First-principles data

Task: estimate the PBEsol result for Al2AgNiRu (space group I4mm) ((001) biaxial strain, ε = +0.75%).
Answer: c-axis resistivity scaling figure of merit (ρ_0λ) 15.59 10⁻¹⁶ Ω m², strain energy 1.151 meV atom⁻¹ and avg. in-plane stress (+ = tension) 1.770 GPa

Q: What does r²SCAN give for AgAlBaGe2 (space group I-4m2) (fixed BaMgAgGe2 cell)?
A: The c-axis resistivity scaling figure of merit (ρ_0λ) is 34.00 10⁻¹⁶ Ω m².

Task: estimate the PBEsol result for ZrSc2In2 (space group I4/mmm).
Answer: c-axis resistivity scaling figure of merit (ρ_0λ) 30.12 10⁻¹⁶ Ω m²

Task: estimate the r²SCAN result for In3AuBa (space group I4mm).
Answer: c-axis resistivity scaling figure of merit (ρ_0λ) 22.01 10⁻¹⁶ Ω m²

Q: What does r²SCAN give for RuTi2 (space group P4/mmm)?
A: The c-axis resistivity scaling figure of merit (ρ_0λ) is 16.75 10⁻¹⁶ Ω m².

Q: What does r²SCAN give for NiGe (space group P6/mmm)?
A: The c-axis resistivity scaling figure of merit (ρ_0λ) is 6.895 10⁻¹⁶ Ω m² and the ΔE (vs. Pnma phase) is 96.06 meV atom⁻¹.

Task: estimate the r²SCAN result for Ni2LuB2C (space group I4/mmm) (under uniaxial strain of +1% in the [001] direction).
Answer: c-axis resistivity scaling figure of merit (ρ_0λ) 9.341 10⁻¹⁶ Ω m², strain energy 0.844 meV atom⁻¹ and uniaxial tensile stress (negative in compression) 2.851 GPa

Q: What does PBEsol give for Al4Ti (space group I4/m)?
A: The c-axis resistivity scaling figure of merit (ρ_0λ) is 20.48 10⁻¹⁶ Ω m².

Q: What does r²SCAN give for GaPdBaSi2 (space group I4mm)?
A: The c-axis resistivity scaling figure of merit (ρ_0λ) is 18.96 10⁻¹⁶ Ω m².

Task: estimate the r²SCAN result for V4CN (space group P-3m1).
Answer: c-axis resistivity scaling figure of merit (ρ_0λ) 9.825 10⁻¹⁶ Ω m²

Task: estimate the PBEsol result for Ga2Pd2SrBa (space group P-3m1).
Answer: c-axis resistivity scaling figure of merit (ρ_0λ) 27.02 10⁻¹⁶ Ω m², Poisson's ratio from the Hill-averaged bulk and shear moduli 0.397, polycrystalline longitudinal sound velocity 3.325 km s⁻¹, v_t (polycrystal) 1.373 km s⁻¹ and θ_D from elastic constants 158.7 K

Q: What does PBEsol give for TaZrSi (space group P4/nmm)?
A: The c-axis resistivity scaling figure of merit (ρ_0λ) is 28.52 10⁻¹⁶ Ω m².

Q: What does PBEsol give for TaTi2Mo3 (space group P4/mmm)?
A: The c-axis resistivity scaling figure of merit (ρ_0λ) is 5.353 10⁻¹⁶ Ω m².

Q: What does r²SCAN give for Os2CaAs2 (space group I4/mmm)?
A: The c-axis resistivity scaling figure of merit (ρ_0λ) is 14.91 10⁻¹⁶ Ω m².

Task: estimate the r²SCAN result for Ru2CaSb2 (space group I4/mmm).
Answer: c-axis resistivity scaling figure of merit (ρ_0λ) 16.59 10⁻¹⁶ Ω m²

Task: estimate the r²SCAN result for Cu2HfY3 (space group P4/mmm).
Answer: c-axis resistivity scaling figure of merit (ρ_0λ) 33.19 10⁻¹⁶ Ω m²

Q: What does r²SCAN give for Ga5Ba (space group P6/mmm)?
A: The c-axis resistivity scaling figure of merit (ρ_0λ) is 31.65 10⁻¹⁶ Ω m².

Q: What does r²SCAN give for ZnInMg2Sr (space group I4mm) (fixed SrMg2InSn cell)?
A: The c-axis resistivity scaling figure of merit (ρ_0λ) is 11.68 10⁻¹⁶ Ω m².

Q: What does r2SCAN+rVV10 give for CuPtW (space group I4mm)?
A: The c-axis resistivity scaling figure of merit (ρ_0λ) is 17.60 10⁻¹⁶ Ω m².

Task: estimate the r²SCAN result for RuWMo4 (space group P4/mmm) (fixed Ta4WRu cell).
Answer: c-axis resistivity scaling figure of merit (ρ_0λ) 17.14 10⁻¹⁶ Ω m²

Task: estimate the PBEsol result for Al2In2La (space group I4/mmm).
Answer: c-axis resistivity scaling figure of merit (ρ_0λ) 11.75 10⁻¹⁶ Ω m²

Q: What does r²SCAN give for Al3PtRh2 (space group P4/mmm) (fixed Rh2CuAl3 cell)?
A: The c-axis resistivity scaling figure of merit (ρ_0λ) is 8.596 10⁻¹⁶ Ω m².

Q: What does r²SCAN give for CuLaSb (space group I41md) (fixed LaPtSb cell)?
A: The c-axis resistivity scaling figure of merit (ρ_0λ) is 45.32 10⁻¹⁶ Ω m².

Task: estimate the PBEsol result for ScAg4 (space group I4/m).
Answer: c-axis resistivity scaling figure of merit (ρ_0λ) 15.55 10⁻¹⁶ Ω m²

Q: What does PBEsol give for LaPt2Al2 (space group P4/mmm) (on the lattice of LaPt2Zn2)?
A: The c-axis resistivity scaling figure of merit (ρ_0λ) is 18.16 10⁻¹⁶ Ω m².

Task: estimate the PBEsol result for Au (space group I4/mmm).
Answer: c-axis resistivity scaling figure of merit (ρ_0λ) 7.709 10⁻¹⁶ Ω m²

Q: What does PBEsol give for Hf2O (space group P42/mnm)?
A: The c-axis resistivity scaling figure of merit (ρ_0λ) is 13.90 10⁻¹⁶ Ω m².

Q: What does PBEsol give for Al4PdSi (space group R-3m)?
A: The c-axis resistivity scaling figure of merit (ρ_0λ) is 25.12 10⁻¹⁶ Ω m².

Q: What does r²SCAN give for Cu3BaB2 (space group P6/mmm)?
A: The c-axis resistivity scaling figure of merit (ρ_0λ) is 12.34 10⁻¹⁶ Ω m².

Q: What does r²SCAN give for Zr2NbCN2 (space group I4mm)?
A: The c-axis resistivity scaling figure of merit (ρ_0λ) is 23.74 10⁻¹⁶ Ω m².

Q: What does r²SCAN give for Sn2InTe3 (space group P-3m1)?
A: The c-axis resistivity scaling figure of merit (ρ_0λ) is 25.09 10⁻¹⁶ Ω m².

Task: estimate the r²SCAN result for CuAgMg4 (space group I422).
Answer: c-axis resistivity scaling figure of merit (ρ_0λ) 12.49 10⁻¹⁶ Ω m²